DD-RSH-CAM run on orthorhombic InPb2I5 in Fmmm, neutral I vacancy defect (Vac(I)) (14-fold site), 32-atom supercell finished: calculated widest gap near the Fermi level = 2.171 eV, largest spin moment on one atom = 0.127 μB
AM05 run on orthorhombic Nb5Sn in Cmmm finished: calculated band gap = 0.00 eV
DFT (LDA) run on tetragonal BaSrGa2Al2 in P4mm, Li atom occupying a Ga lattice site (Li(Ga)) (site 1 of 2), 1/8 substitution finished: density of states within about 0.4 eV of the Fermi level = 0.449 states/eV per atom
DFT-HSE06 run on fluorite-type magnesium fluoride finished: hole mass (harmonic mean over directions) = 1.887 m_e
r²SCAN0 run on trigonal In4Ga2As3Sb3 in P3m1, neutral Sb vacancy defect (Vac(Sb)) (site 2 of 3), 36-atom supercell (remark: doubtful: the moment doesn't fit the electron count, so bands are partly filled on this k-mesh) finished: calculated gap between filled and empty levels = 0.000 eV, net spin moment of the cell = 1.5 μB, largest spin moment on one atom = 0.183 μB, calculated widest gap near the Fermi level = 0.563 eV
DFT-PBEsol run on monoclinic Ta2PtPd4 in C2/m, (100)-oriented surface, 4.4 Å slab (remark: doubtful) finished: density of states within about 0.2 eV of the Fermi level = 0.605 states/eV per atom
DFT-r2SCAN run on monoclinic Bi3TeSe3 in P2_1/m, Mo atom occupying a Bi lattice site (Mo(Bi)) (next to 4 Se and 2 Te), 1/12 substitution (remark: doubtful) finished: substitution energy = 1.02 eV
DFT-PBEsol run on LaPd4In2, (101) film, about 9 Å thick (on the ordered crystal's own axes), with Sn for the outermost In finished: mean distance to the nearest neighbour = 2.738 Å, height between the outermost atoms = 6.775 Å, distance from a replaced site to the nearest atom of the rest of the film = 2.734 Å
DFT-HSE06 run on cubic IrAsTe in P2_13 finished: formation energy = -0.64 eV/atom
DFT-HSE06 run on monoclinic Mg2Zn3SSe4 in Cm, (010)-oriented surface, 8.1 Å slab finished: calculated smallest direct gap = 3.353 eV
DFT-HSE06 run on ilmenite-type nickel titanium oxide (remark: not the ground state) finished: formation energy = -2.54 eV/atom [experiment: formation enthalpy = -287.35 kcal/mol, or -2.4921 eV/atom (298 K)]
DFT (LDA) run on monoclinic Ba2PtPd in P2_1/m, (010)-oriented surface, 4.6 Å slab (remark: doubtful: it includes the strain energy of another functional's geometry) finished: surface energy = 0.60 J/m2
DFT-HSE06 run on CoSeS in P3m1, sheet, 1 layer (remark: doubtful) finished: work function = 5.94 eV
MS1 run on Mg2FeO4 in Fddd, neutral Fe-on-Mg antisite, 28-atom cell, from the pure elements (remark: doubtful: it includes the strain energy of another functional's geometry) finished: formation energy = 0.36 eV
DFT-HSE06 run on tetragonal MnRh2S4 in I4_1/amd, Ni atom occupying a Mn lattice site (Ni(Mn)), 1/4 substitution finished: calculated widest gap near the Fermi level = 0.990 eV, calculated gap between filled and empty levels = 0.990 eV, net spin moment of the cell = 3 μB, largest spin moment on one atom = 4.348 μB
PET-OMat-S (machine-learned potential) run on tetragonal TiCo2Al5 in I4/mmm, neutral C at an interstitial site (C(i)), 32-atom simulation cell, with respect to the elemental phases finished: formation energy = 0.22 eV
PBEsol+D3 run on Ba2AuP, film, in (110) orientation,, about 8 Å thick, orientation given in the ordered crystal's axes, with antimony in place of the outermost phosphorus finished: electron affinity = 3.00 eV
DFT-PBEsol run on hexagonal Ca3Pd2Ga3Ge in P-62m finished: elastic constant C44 = 38.51 GPa, Poisson's ratio (Hill average) = 0.293, longitudinal speed of sound in a polycrystal = 4.341 km/s, transverse speed of sound in a polycrystal = 2.349 km/s, elastic Debye temperature = 287.8 K
DFT-PBEsol run on MgSnP in P4/nmm, (100) surface, 8.8 Å film (remark: doubtful) finished: density of states within about 0.2 eV of the Fermi level = 0.299 states/eV per atom
PET-OMAD-S (machine-learned potential) run on tetragonal KAgSe in P4/nmm, Cd atom occupying an Ag lattice site (Cd(Ag)), 1/8 substitution finished: substitution energy = -0.10 eV
DFT-HSE06 run on monoclinic NaTlS3 in Cm finished: calculated widest gap near the Fermi level = 1.906 eV, calculated gap between filled and empty levels = 1.906 eV
optB88-vdW run on SrAg2SiTe4 in I222, In substituting for Si, 1 in 4 (remark: doubtful: it includes the strain energy of another functional's geometry) finished: substitution energy = -0.50 eV
DFT-HSE06 run on SbAs2Se6 in C2/c finished: calculated band gap = 0.00 eV
DFT-HSE06 run on TiVO3 in P1, Pt substituting for Ti (site 3 of 4), 1 in 8 (remark: not the ground state) finished: density of states within about 0.4 eV of the Fermi level = 0.019 states/eV per atom, net spin moment of the cell = 18 μB, largest spin moment on one atom = 2.102 μB
DFT-HSE06 run on monoclinic Ta5C2N3 in Cm, Nb atom occupying a Ta lattice site (Nb(Ta)) (site 5 of 5), 1/15 substitution finished: substitution energy = 0.02 eV
SG4 run on orthorhombic Au6Ag5Ge in Immm, (001)-oriented surface, 6.1 Å slab finished: work function = 4.61 eV
r²SCAN+D3(BJ) run on hexagonal Mg3Y3PtSi2 in P-62m finished: density of states within about 0.4 eV of the Fermi level = 0.349 states/eV per atom
DFT (LDA) run on orthorhombic lanthanum cuprate in Cmce, K atom occupying a La lattice site (K(La)), 1/8 substitution finished: density of states within about 0.4 eV of the Fermi level = 0.242 states/eV per atom
DFT-r2SCAN run on rhombohedral Sr3Rh2Zn in R-3c, neutral Sr interstitial (Sr(i)), 24-atom supercell finished: largest shift of a host atom = 0.726 Å
DFT-HSE06 run on Sr2Cu2HfSe5 in C2/m, (010) surface, 4.0 Å film finished: calculated band gap = 2.88 eV
MACE-MPA-0 (machine-learned potential) run on WTi3O8 in Immm (remark: without LO-TO splitting) finished: highest zone-center phonon = 688 cm-1
DFT (LDA) run on MgMnBi2S4Cl2 in C2/m, neutral Cl interstitial, 30-atom cell, from the pure elements (remark: not the ground state; doubtful: it includes the strain energy of another functional's geometry) finished: formation energy = 0.15 eV